DFT results

low-density amorphous InGaZnO₄ (5.24 g/cm³), O atom (bonded to 1 Ga and 2 Zn; 2.68 Å from the defect) at an O vacancy holding one H (charge -1; as H on metal; the missing O was bonded to 1 Ga and 2 Zn; nearest metals Zn at 1.3 Å, Zn at 1.6 Å, Ga at 1.7 Å, In at 3.1 Å and Zn at 3.5 Å) | r²SCAN (remark: not checked against measurements; a learned potential made the glass; metals trap two of the electrons, and in HSE06 such forms are almost never as stable as charge +1; without the cell's charged background, about 0.2 eV higher per unit of positive charge; with the core hole its sign may differ) | initial-state O 1s core-level shift (CLS) from the mean O binding energy in the defect-free film: -0.23 eV | initial-state ΔBE(O 1s) vs. the same atom without the defect: 0.13 eV
a-In–Ga–Zn–O with cation ratio In:Ga:Zn = 5:1:3, O atom (bonded to 1 In and 3 Zn; 3.05 Å from the defect) at an O vacancy holding one H (charge +1; as H on metal; the missing O was bonded to 2 In, 1 Ga and 1 Zn; nearest metals Ga at 2.0 Å, In at 2.3 Å, In at 2.5 Å, Zn at 2.5 Å and In at 3.4 Å) | r²SCAN (remark: not checked against measurements; a learned potential made the glass; without the cell's charged background, about 0.2 eV higher per unit of positive charge; with the core hole its sign may differ) | initial-state O 1s core-level shift (CLS) from the mean O binding energy in the defect-free film: 0.00 eV | initial-state ΔBE(O 1s) vs. the same atom without the defect: 0.27 eV